First-principles data

Formula, Space group, System, measured, Functional, Remark, Result
Zr3Ni4, No. 139, -, -, EAM (force field), doubtful: it relaxed to a cell whose proportions differ from the given one's by over 8%; without LO-TO splitting, highest optical phonon frequency at Γ 251 cm-1
K2MgCoH6, No. 164, pressurized to 5 GPa, -, hybrid DFT (HSE06), -, electronic DOS in a window of about ±0.2 eV centered on the Fermi energy 0.229 states/eV per atom
ErAgTe2, No. 113, -, -, DFT (r2SCAN), -, volume 29.5 Å³/atom
W4AuGeC2, P-6m2, -, -, DFT (r2SCAN), -, bulk modulus B 253 GPa
PtRu8, No. 139, -, -, MACE-MPA-0 (machine-learned potential), -, ΔE_f 0.07 eV atom⁻¹
BaSrNb4O12, P2/m, -1.2% biaxial strain in the (100) plane, "unstrained Ba0.5Sr0.5Nb2O6 (alloy, P4bm): smallest direct gap 4.4 eV (photoelectrolysis quantum efficiency)", DFT (r2SCAN), -, calculated direct band gap 3.647 eV
Ba4Sn3O10, No. 139, -, -, DFT (r2SCAN), -, volume 15.1 Å³/atom
HfMoSe4, P-3m1, -, -, rVV10, -, ΔE_f -0.76 eV atom⁻¹
ordered Zn0.4Cd0.2Hg0.4Se0.4Te0.6, No. 1, "P1 ordered phase, 59% dissimilar pairs", -, PET-OMAD-S (machine-learned potential), -, ΔE_f -0.34 eV atom⁻¹
BeAg2GeTe3S, P1, on the lattice of BeAg2SnTe3S, -, hybrid DFT (HSE06), -, calculated bandgap 1.36 eV
C2H4O2SSe, No. 7, pressurized to 4.5 GPa, -, rev-vdW-DF2, -, hole eff. mass (directional harmonic avg.) 1.192 m_e
Ti5TaRu6, No. 65, "biaxial ε_∥ = -3%, (100) plane", -, AM05, -, electronic DOS in a window of about ±0.4 eV centered on the Fermi energy 0.487 states/eV per atom